Simulation summary

indium monoxide (InO) (I4/mmm) (temp. 300 K) was studied in r²SCAN, where its phonon thermal conductivity in the a direction inside one 100 nm grain equals 13 W/mK, its b-axis lattice thermal conductivity of a single 100 nm grain equals 13 W/mK and its lattice thermal conductivity κ_L of an individual 100 nm crystallite along the c axis equals 8.3 W/mK.
Within r2SCAN+U, colquiriite-type LiCaCrF₆ (temp. 300 K) is found to have a phonon thermal conductivity in the a direction inside one 100 nm grain of 3.2 W/mK, a b-axis lattice thermal conductivity of a single 100 nm grain of 3.2 W/mK and a lattice thermal conductivity κ_L of an individual 100 nm crystallite along the c axis of 3.4 W/mK.
CrPTeS3 (C2/m) (at 300 K) was studied in r2SCAN+rVV10, where its phonon thermal conductivity in the a direction inside one 100 nm grain equals 4.4 W/mK, its b-axis lattice thermal conductivity of a single 100 nm grain equals 3.5 W/mK and its lattice thermal conductivity κ_L of an individual 100 nm crystallite along the c axis equals 0.70 W/mK.
BaCu(CO3)F2 (Pbcm) (at 300 K) was studied in r²SCAN, where its phonon thermal conductivity in the a direction inside one 100 nm grain equals 1.1 W/mK, its b-axis lattice thermal conductivity of a single 100 nm grain equals 1.5 W/mK and its lattice thermal conductivity κ_L of an individual 100 nm crystallite along the c axis equals 1.3 W/mK.
Ca₄GeP₄ (P4₂/nmc) (temp. 600 K) was studied in r²SCAN, where its phonon thermal conductivity in the a direction inside one 100 nm grain equals 1.6 W/mK, its b-axis lattice thermal conductivity of a single 100 nm grain equals 1.6 W/mK and its lattice thermal conductivity κ_L of an individual 100 nm crystallite along the c axis equals 1.3 W/mK.
Sr₂FeF₇ (P2₁/c) (temp. 300 K) was studied in r2SCAN+U, where its phonon thermal conductivity in the a direction inside one 100 nm grain equals 1.5 W/mK, its b-axis lattice thermal conductivity of a single 100 nm grain equals 1.4 W/mK and its lattice thermal conductivity κ_L of an individual 100 nm crystallite along the c axis equals 1.5 W/mK.
Within r²SCAN, HoBi₂O₄Br (P4/mmm) (temp. 600 K) is found to have a phonon thermal conductivity in the a direction inside one 100 nm grain of 3.7 W/mK, a b-axis lattice thermal conductivity of a single 100 nm grain of 3.7 W/mK and a lattice thermal conductivity κ_L of an individual 100 nm crystallite along the c axis of 0.59 W/mK.
Within r2SCAN+U+rVV10, W₆PCl₁₇ (C2) (temp. 300 K) is found to have a phonon thermal conductivity in the a direction inside one 100 nm grain of 0.56 W/mK, a b-axis lattice thermal conductivity of a single 100 nm grain of 0.38 W/mK and a lattice thermal conductivity κ_L of an individual 100 nm crystallite along the c axis of 0.84 W/mK.
Within r2SCAN+rVV10, Sr₂ZnAs₂ (Ibam) (temp. 300 K) is found to have a phonon thermal conductivity in the a direction inside one 100 nm grain of 1.6 W/mK, a b-axis lattice thermal conductivity of a single 100 nm grain of 1.4 W/mK and a lattice thermal conductivity κ_L of an individual 100 nm crystallite along the c axis of 1.9 W/mK.
Al4Cr2O9 (P-3c1) (at 300 K) was studied in r2SCAN+U, where its phonon thermal conductivity in the a direction inside one 100 nm grain equals 15 W/mK, its b-axis lattice thermal conductivity of a single 100 nm grain equals 15 W/mK and its lattice thermal conductivity κ_L of an individual 100 nm crystallite along the c axis equals 13 W/mK.
FeAsP (Pmn2₁) (temp. 300 K) was studied in r²SCAN, where its phonon thermal conductivity in the a direction inside one 100 nm grain equals 30 W/mK, its b-axis lattice thermal conductivity of a single 100 nm grain equals 18 W/mK and its lattice thermal conductivity κ_L of an individual 100 nm crystallite along the c axis equals 23 W/mK.
BeSiAsP (I2₁2₁2₁) (temp. 600 K) was studied in r²SCAN, where its phonon thermal conductivity in the a direction inside one 100 nm grain equals 16 W/mK, its b-axis lattice thermal conductivity of a single 100 nm grain equals 17 W/mK and its lattice thermal conductivity κ_L of an individual 100 nm crystallite along the c axis equals 11 W/mK.
Within r²SCAN, Y₃O₄Br (Cmcm) (temp. 300 K) is found to have a phonon thermal conductivity in the a direction inside one 100 nm grain of 6.2 W/mK, a b-axis lattice thermal conductivity of a single 100 nm grain of 2.8 W/mK and a lattice thermal conductivity κ_L of an individual 100 nm crystallite along the c axis of 4.9 W/mK.
Within r²SCAN, CoSi₃P₃ (P2₁) (temp. 300 K) is found to have a phonon thermal conductivity in the a direction inside one 100 nm grain of 14 W/mK, a b-axis lattice thermal conductivity of a single 100 nm grain of 14 W/mK and a lattice thermal conductivity κ_L of an individual 100 nm crystallite along the c axis of 11 W/mK.
Al₂CrO₅ (C2/c) (temp. 600 K) was studied in r2SCAN+U, where its phonon thermal conductivity in the a direction inside one 100 nm grain equals 5.0 W/mK, its b-axis lattice thermal conductivity of a single 100 nm grain equals 5.5 W/mK and its lattice thermal conductivity κ_L of an individual 100 nm crystallite along the c axis equals 6.4 W/mK.
Within r2SCAN+rVV10, Ge2TeSe (R3m) (at 300 K) is found to have a phonon thermal conductivity in the a direction inside one 100 nm grain of 3.1 W/mK, a b-axis lattice thermal conductivity of a single 100 nm grain of 3.1 W/mK and a lattice thermal conductivity κ_L of an individual 100 nm crystallite along the c axis of 0.50 W/mK.